Computed values

HCl-covered GaAs(110) (6.7 HCl/nm², initially bare), 1.35 nm^2 surface supercell by r2SCAN+rVV10 (remark: a rebuilt layer, which a real surface needn't reach) → Bader charge before modification (mean), lifted surface Ga bonded to 1 added Cl 0.68 e, average Bader atomic charge after the modification, for lifted surface Ga bonded to 1 of the added Cl 1.05 e, initial mean length of the Ga–As back bonds that survive modification, for surface Ga that ends up lifted and bonded to 1 added Cl 2.417 angstrom, average length of the remaining back bonds to As on the modified surface, for lifted surface Ga binding 1 added Cl 2.447 angstrom
Si(100)-(2×1), with one H on each dimer atom, then modified (H replaced by Br: 5.1 per nm²), recoil ejection of SiBr from the surface, kick along the outward normal to the group SiBr as a whole, which has 3 Si-Si bonds to the surface and whose Si lies 2.08 Å below the highest atom, 1.18 nm² cell at 0 K by r²SCAN (remark: Bader's method divides the host's own bonds unreliably) → Bader charge on the kicked Si atom before the kick 0.58 e, mean Bader charge ⟨q_Si⟩ of its bonding partners before the recoil 0.21 e
reaction MoCp2Cl2* + B* → MoCp2Cl* + BCl* on Mo(110) by harmonic transition-state theory on r2SCAN+rVV10//rev-vdW-DF2 (remark: the same calculation in rev-vdW-DF2 missed its lab check on barriers; the barrier may be far too high, as the path may not begin at the reactant's lowest pose) → 200 °C forward rate constant per site at unit coverages, log10(k/s⁻¹) -4.7, 300 °C forward rate constant per site at unit coverages, log10(k/s⁻¹) -1.6, 400 °C forward rate constant per site at unit coverages, log10(k/s⁻¹) 0.6
In-Ga-Zn oxide (amorphous, 1:3:6 metal atomic ratio), O atom (neighbours Ga at 1.81 Å (which has 3 O), Ga at 1.88 Å (4 O), Zn at 1.98 Å (4 O); 2.61 Å from the defect) at an O vacancy holding two H (charge 0; as two H on metals; the missing O was bonded to 2 Ga and 1 Zn; nearest metals Ga at 1.8 Å, Ga at 1.9 Å, Zn at 2.5 Å, Ga at 2.6 Å and Zn at 3.2 Å) by r²SCAN (remark: not checked against measurements; a learned potential made the glass; with the core hole its sign may differ) → initial-state O 1s core-level binding energy shift relative to the O average in the defect-free film 0.11 eV, change in the atom's initial-state O 1s binding energy on introducing the defect 0.29 eV